Simulation summary

Task: estimate the r²SCAN result for trigonal Rh3NiGa2 (P-3m1, trigonal).
Answer: lowest optical phonon frequency at Γ (imaginary shown as negative) 135.9 1/cm

Q: What does r²SCAN give for cubic Rb2AgInF6 (Fm-3m, cubic)?
A: The lowest optical phonon frequency at Γ (imaginary shown as negative) is -61.55 1/cm.

Task: estimate the r²SCAN+D3(BJ)-ATM result for tetragonal Cs2TeCl4I2 (I4/mmm, tetragonal) (under 4.5 GPa pressure).
Answer: lowest optical phonon frequency at Γ (imaginary shown as negative) 33.42 1/cm, mean high-frequency relative permittivity 5.147 and n_avg (long-wavelength limit, mean over directions) 2.269

Q: What does SevenNet-l3i5 (machine-learned potential) give for tetragonal RuRh2Pt (I-4m2, tetragonal)?
A: The lowest optical phonon frequency at Γ (imaginary shown as negative) is 115.5 1/cm.

Task: estimate the BEEF-vdW result for Fe3Ge (Pm-3m).
Answer: lowest optical phonon frequency at Γ (imaginary shown as negative) 169.8 1/cm

Task: estimate the PBEsol result for tetragonal Al4P3As (P-4m2, tetragonal) ((001)-plane biaxial strain: -1%).
Answer: lowest optical phonon frequency at Γ (imaginary shown as negative) 90.90 1/cm

Task: estimate the rVV10 result for hexagonal titanium ditelluride (P63mc, hexagonal) (biaxially strained by +4.5% in the (0001) plane, cell otherwise fixed).
Answer: lowest optical phonon frequency at Γ (imaginary shown as negative) 14.00 1/cm

Task: estimate the PBEsol result for tetragonal Y2ZrP3 (I4/mmm, tetragonal) ((001)-plane biaxial strain: -1%).
Answer: lowest optical phonon frequency at Γ (imaginary shown as negative) 103.9 1/cm

Q: What does vdW-DF3-opt1 give for tetragonal BSi2P (I-42d, tetragonal) (under 2 GPa pressure)?
A: The lowest optical phonon frequency at Γ (imaginary shown as negative) is 197.5 1/cm.

Q: What does PBEsol give for LuMo5 (P4/mmm) (-0.5% uniaxial strain along [100])?
A: The lowest optical phonon frequency at Γ (imaginary shown as negative) is 73.46 1/cm.

Task: estimate the PET-MAD-S 1.6 (machine-learned potential) result for SrLa2Zn3 (P4/mmm).
Answer: lowest optical phonon frequency at Γ (imaginary shown as negative) 47.37 1/cm

Q: What does MEAM (force field) give for L12 FePd3 (Pm-3m) (at 7.5 GPa)?
A: The lowest optical phonon frequency at Γ (imaginary shown as negative) is 135.2 1/cm.

Q: What does PET-MAD-S 1.6 (machine-learned potential) give for HgCd3Se2Te2 (Amm2)?
A: The lowest optical phonon frequency at Γ (imaginary shown as negative) is 20.33 1/cm, the directionally averaged lattice thermal conductivity κL at 300 K is 1.331 W/m·K and the average κL at 300 K (isotopically pure) is 1.339 W/m·K.

Task: estimate the PET-OMat-S (machine-learned potential) result for Al2B2P3As (P3m1).
Answer: lowest optical phonon frequency at Γ (imaginary shown as negative) 74.69 1/cm

Task: estimate the r²SCAN result for rhombohedral Al4PAsSb2 (R3m, rhombohedral) (applied [1-100]–[11-20] shear of +3.6%).
Answer: lowest optical phonon frequency at Γ (imaginary shown as negative) 46.60 1/cm

Q: What does PBEsol give for tetragonal lithium orthoniobate (I4/mmm, tetragonal) (under 3 GPa pressure)?
A: The lowest optical phonon frequency at Γ (imaginary shown as negative) is -71.11 1/cm.

Q: What does PBEsol give for tetragonal BeHgZn2Te4 (P-4m2, tetragonal)?
A: The lowest optical phonon frequency at Γ (imaginary shown as negative) is 24.37 1/cm.

Q: What does PBEsol give for Mn2CoIn (F-43m) (-0.5% biaxial strain in the (111) plane) (remark: not the ground state)?
A: The lowest optical phonon frequency at Γ (imaginary shown as negative) is 154.6 1/cm.

Q: What does HSE06 give for hexagonal TiZrIn (P63/mmc, hexagonal)?
A: The lowest optical phonon frequency at Γ (imaginary shown as negative) is 86.25 1/cm.

Task: estimate the r²SCAN result for Al2PAs (Pmc21).
Answer: lowest optical phonon frequency at Γ (imaginary shown as negative) 80.17 1/cm, directionally averaged lattice thermal conductivity κL at 300 K 48.98 W/m·K and average κL at 300 K (isotopically pure) 48.98 W/m·K

Q: What does PBEsol give for orthorhombic TiAgInSn (Pmmm, orthorhombic)?
A: The lowest optical phonon frequency at Γ (imaginary shown as negative) is 88.95 1/cm, the electron-phonon interaction constant lambda is 0.338 and the electron MFP at 300 K is 8.767 nm.

Q: What does r²SCAN give for tetragonal Cu2NiPt (P4/mmm, tetragonal)?
A: The lowest optical phonon frequency at Γ (imaginary shown as negative) is 137.4 1/cm.

Q: What does PBEsol give for CsCd2 (Imma)?
A: The lowest optical phonon frequency at Γ (imaginary shown as negative) is 22.82 1/cm.

Task: estimate the HSE06+D3 result for rhombohedral Sc2SSe2 (R-3m, rhombohedral).
Answer: lowest optical phonon frequency at Γ (imaginary shown as negative) 64.71 1/cm